DFT results

* a-SiO2 (1 OH per 6 Si, Si36O75H6 supercell), reaction Si-O + HF → Si-F + H-O of one molecule with one Si-O bond, for one 1.61 Å Si–O bond chosen for its low-energy transition state, attacked Si coordinated by 4 O, leaving O by 2 Si, Si–O–Si angle 130°: PBE0-D3(BJ) on r2SCAN+rVV10 geometries (remark: not checked against measurements; the glass is a bond-switching model) energy of the molecule beside the bond before it reacts (relative to the free gas and the empty glass) -0.43 eV
* Hf2Si2O5N2 glass, reaction Si-O + HF → Si-F + H-O of one molecule with one Si-O bond, at one 1.59 Å bond picked as typical, with the attacked Si bonded to 2 O and 2 N, and the leaving O to 1 Si and 1 Hf at an angle of 171° to the bond: r2SCAN+rVV10 (remark: not checked against measurements; a learned potential made the glass; other bonds change too; the search is unsure in glasses with a metal) energy of the molecule beside the bond before it reacts (relative to the free gas and the empty glass) -0.89 eV
* amorphous Si28B6P4O75 (BPSG, 3 B : 2 P : 14 Si), reaction P=O + NH3 → P(NH2)-OH of one molecule with one P=O bond, at a representative 1.45 Å P=O bond, attack at the P of the PO₄ unit with bonds of 1.45, 1.57, 1.57 and 1.60 Å, double-bond O linked to 1 P: r2SCAN on r2SCAN+rVV10 geometries (remark: not checked against measurements; the glass is a bond-switching model; other bonds change too) energy of the molecule beside the bond before it reacts (relative to the free gas and the empty glass) 0.52 eV
* amorphous SiOCN with 11% H (modelled as Si40O40N18C10H14), reaction Si-C + HF → Si-F + H-C of one molecule with one Si-C bond, at one 1.98 Å bond picked for a low product, with the attacked Si bonded to 3 O and 1 C, and the leaving C to 2 H and 2 Si at angles of 101°, 102° and 140° to the bond: r2SCAN on r2SCAN+rVV10 geometries (remark: not checked against measurements; the glass is a bond-switching model) energy of the molecule beside the bond before it reacts (relative to the free gas and the empty glass) -0.40 eV
* InGaZnO4 glass, reaction Zn-O + H2O → Zn-OH + H-O of one molecule with one Zn-O bond, one reaction site chosen for a low transition state: 1.97 Å bond, attacked Zn 4-fold coordinated by O, leaving O linked to 2 Zn and 2 In, making angles of 84°, 113° and 166° with the bond: rev-vdW-DF2 on r2SCAN+rVV10 geometries (remark: not checked against measurements; a learned potential made the glass; other bonds change too; the search is unsure in glasses with a metal) energy of the molecule beside the bond before it reacts (relative to the free gas and the empty glass) -0.20 eV
* amorphous SiO2 of ordinary density, built by bond switching, reaction Si-O + NH3 → Si-NH2 + H-O of one molecule with one Si-O bond, at one 1.61 Å bond picked as typical, with the attacked Si bonded to 4 O, and the leaving O to 2 Si at an angle of 146° to the bond: PBE0-D3(BJ) on r2SCAN+rVV10 geometries (remark: not checked against measurements; the glass is a bond-switching model; other bonds change too) energy of the molecule beside the bond before it reacts (relative to the free gas and the empty glass) -0.09 eV
* organosilicate glass (SiCOH) with one methyl group to each Si (modelled as Si22C22O33H66), reaction Si-O + NH3 → Si-NH2 + H-O of one molecule with one Si-O bond, at one 1.63 Å bond picked as typical, with the attacked Si bonded to 3 O and 1 C, and the leaving O to 2 Si at an angle of 148° to the bond: r2SCAN+rVV10 (remark: not checked against measurements; the glass is a bond-switching model) energy of the molecule beside the bond before it reacts (relative to the free gas and the empty glass) -0.06 eV
* amorphous organosilicate dielectric (SiCOH) averaging 0.67 methyl groups per silicon atom (simulated as Si27C18O45H54), reaction Si-O + HBr → Si-Br + H-O of one molecule with one Si-O bond, attack on Si bonded to 3 O and 1 C, cleaving one typical 1.62 Å bond to O that bridges 2 Si at 150°: r2SCAN on r2SCAN+rVV10 geometries (remark: not checked against measurements; the glass is a bond-switching model) energy of the molecule beside the bond before it reacts (relative to the free gas and the empty glass) 0.02 eV
* hydrogenated amorphous silicon carbonitride (SiCN:H) with 21% H (modelled as Si46N32C26H28), reaction Si-C + NH3 → Si-NH2 + H-C of one molecule with one Si-C bond, at one 1.91 Å bond picked for a low product, with the attacked Si bonded to 2 N and 2 C, and the leaving C to 1 H and 3 Si at angles of 84°, 114° and 122° to the bond: r2SCAN on r2SCAN+rVV10 geometries (remark: not checked against measurements; the glass is a bond-switching model; this glass's gap and easiest reactions may be those of defects) energy of the molecule beside the bond before it reacts (relative to the free gas and the empty glass) 0.82 eV
* ZrSiO4 glass, reaction Zr-O + H2O → Zr-OH + H-O of one molecule with one Zr-O bond, for one representative 2.12 Å Zr–O bond, attacked Zr coordinated by 7 O, leaving O by 3 Zr, at 109° and 132° to the breaking bond: r2SCAN+rVV10 (remark: not checked against measurements; a learned potential made the glass; other bonds change too; the search is unsure in glasses with a metal; includes a lasting rearrangement of the glass) energy of the molecule beside the bond before it reacts (relative to the free gas and the empty glass) -1.33 eV
* P2O5-SiO2 glass with an atomic ratio Si:P of 8:1 (model composition Si32P4O74), reaction P=O + H2O → P(OH)-OH of one molecule with one P=O bond, at one 1.46 Å bond picked as typical, with the attacked P bonded to 4 O, and the double bond's O to 1 P: rev-vdW-DF2 on r2SCAN+rVV10 geometries (remark: not checked against measurements; the glass is a bond-switching model) energy of the molecule beside the bond before it reacts (relative to the free gas and the empty glass) -0.57 eV
* amorphous carbon-doped silicon oxide (SiCOH) with a methyl/Si molar ratio of one third (represented by Si30C10O55H30), reaction Si-O + HCl → Si-Cl + H-O of one molecule with one Si-O bond, for one 1.62 Å Si–O bond chosen for its low-energy transition state, attacked Si coordinated by 4 O, leaving O by 2 Si, Si–O–Si angle 122°: rev-vdW-DF2 on r2SCAN+rVV10 geometries (remark: not checked against measurements; the glass is a bond-switching model) energy of the molecule beside the bond before it reacts (relative to the free gas and the empty glass) -0.42 eV
* Si4O5N2 glass, reaction Si-N + NH3 → Si-NH2 + H-N of one molecule with one Si-N bond, for one representative 1.71 Å Si–N bond, attacked Si coordinated by 4 N, leaving N by 3 Si, at 113° and 129° to the breaking bond: rev-vdW-DF2 on r2SCAN+rVV10 geometries (remark: not checked against measurements; a learned potential made the glass; other bonds change too) energy of the molecule beside the bond before it reacts (relative to the free gas and the empty glass) 0.91 eV
* Si2N2O glass, reaction Si-N + NH3 → Si-NH2 + H-N of one molecule with one Si-N bond, for one representative 1.72 Å Si–N bond, attacked Si coordinated by 4 N, leaving N by 3 Si, at 118° and 128° to the breaking bond: PBE0-D3(BJ) on r2SCAN+rVV10 geometries (remark: not checked against measurements; a learned potential made the glass) energy of the molecule beside the bond before it reacts (relative to the free gas and the empty glass) 0.58 eV
* Si-rich hydrogenated amorphous silicon nitride (a-SiN:H, 13 at.% H, Si52N56H16 supercell), reaction Si-Si + HF → Si-F + H-Si of one molecule with one Si-Si bond, for a typical Si–Si bond of 2.34 Å, with 3 N and 1 Si neighbors on the attacked atom and 3 N and 1 Si on the leaving atom, whose other bonds make angles of 94°, 101° and 129° with this bond: r2SCAN+rVV10 (remark: not checked against measurements; the glass is a bond-switching model) energy of the molecule beside the bond before it reacts (relative to the free gas and the empty glass) -0.37 eV
* Ta2O5 glass, reaction Ta-O + NH3 → Ta-NH2 + H-O of one molecule with one Ta-O bond, for one 2.04 Å Ta–O bond chosen for its low-energy transition state, attacked Ta coordinated by 6 O, leaving O by 2 Ta, Ta–O–Ta angle 110°: r2SCAN+rVV10 (remark: not checked against measurements; a learned potential made the glass; other bonds change too; the search is unsure in glasses with a metal) energy of the molecule beside the bond before it reacts (relative to the free gas and the empty glass) -0.53 eV